Compound & Space group & System & Functional & Remark & Result \\
\hline
wurtzite AlN & P63mc & Mg on Al's site next to interstitial H, charge 0, Cs symmetry, local vibrational mode: the 2nd highest of 3, a bend or wag of H across its bond to N & HSE06 at r2SCAN's lattice & - & harmonic frequency 1028 cm⁻¹ \\
non-crystalline In-Ga oxide of metal composition In:Ga = 1:2 & - & 108 O atoms, melt-quench model no. 3, without defects & r²SCAN & not checked against measurements; a learned potential made the glass & site-averaged O 1s binding energy shift ΔEB neglecting final-state effects for the 22 atoms with a first coordination shell of 3 Ga, relative to the overall O average 0.23 eV; O 1s XPS binding energy shift from the all-O average (initial-state approximation, mean of the 21 sites bonded to 2 In and 1 Ga) -0.33 eV; O 1s XPS binding energy shift from the all-O average (initial-state approximation, mean of the 12 sites bonded to 2 In and 2 Ga) 0.10 eV; O 1s XPS binding energy shift from the all-O average (initial-state approximation, mean of the 7 sites bonded to 3 In and 1 Ga) -0.06 eV; O 1s XPS binding energy shift from the all-O average (initial-state approximation, mean of the 33 sites bonded to 1 In and 2 Ga) -0.05 eV; O 1s XPS binding energy shift from the all-O average (initial-state approximation, mean of the 10 sites bonded to 1 In and 3 Ga) 0.33 eV \\
gas-phase silylation reaction HfI4 + SiHCl3 → Hf(SiCl3)I3 + HI & - & - & PW6B95-D3(BJ)//ωB97X-D3(BJ) & not checked against measurements; the saddle lies below the separated products & enthalpy of activation at 298 K (singlet pathway, from separated reactants) 158.5 kJ/mol \\
amorphous phase of In-Ga-Zn-O with 3:1:1 cation stoichiometry & - & In atom (bonded to 7 O; to 6 O without the defect; 3.92 Å from the defect) at an O vacancy holding two H (charge +2; as one H on metal and a hydroxyl; the missing O was bonded to 1 In and 2 Ga; nearest metals Ga at 1.9 Å, Ga at 2.2 Å, In at 2.8 Å, In at 3.4 Å and In at 3.5 Å) & r²SCAN & not checked against measurements; a learned potential made the glass; without the cell's charged background, about 0.2 eV higher per unit of positive charge; with the core hole its sign may differ & initial-state indium 1s core-electron binding energy minus its mean value in the film without defects -0.01 eV; initial-state ΔBE(In 1s) vs. the same atom without the defect 0.21 eV \\
the aqueous oxidation of the Ge-H bond of GeH(GeH3)2-H (a cluster model of germanium) by Br2 & - & 3 further explicit waters, etchant at 1 mol/L, one-step oxidation & PBE0-D3(BJ)/SMD//B3LYP-D4 & this method missed its lab check & relative free energy of the product complex (PC) at 25 °C, with the sum of the isolated reactants set to zero -212.3 kJ/mol \\
gaseous TeO2Br2 & - & name: dibromodioxotellurium & binary-encounter-Bethe (BEB) theory on Hartree-Fock orbitals with an ωB97M-V threshold & not checked against measurements & total electron impact ionisation cross-section at 12 eV 0.0448 Å² \\
non-crystalline In-Zn oxide of metal composition In:Zn = 2:1 & - & O atom (bonded to 1 In and 3 Zn; 3.18 Å from the defect) at interstitial H (charge -1; as a hydroxyl; nearest metals Zn at 2.4 Å, In at 2.8 Å, In at 2.9 Å, In at 3.0 Å and In at 3.1 Å) & HSE06 on r2SCAN geometries & such values missed their lab check; a learned potential made the glass; metals trap two of the electrons, and in HSE06 such forms are almost never as stable as charge +1 & C_Q (e²qQ/h) of ¹⁷O 2.11 MHz \\
hydroxylated monoclinic HfO2(-111), with 2.3 terminal OH and 2.3 bridging OH per nm² & - & Fe atom (in C4FeO4; bonded to 4 C, and to O of the surface) of the adsorbed product of the step Fe(CO)5 → Fe(CO)4* + CO, coverage 0.76 per nm² & r2SCAN ΔSCF on r2SCAN+rVV10 geometries & not checked against measurements; the product may have lower forms; less sure, as electrons probably drifted into a level that the hole pulls down; less sure for a transition metal in a compound & shift in Fe 2p3/2 core ionisation energy relative to iron attached to 5 C in Fe(CO)5 gas -1.61 eV; Fe 2p3/2 final-state shift (screening part only) vs. Fe bonded to 5 C in Fe(CO)5(g) -1.10 eV \\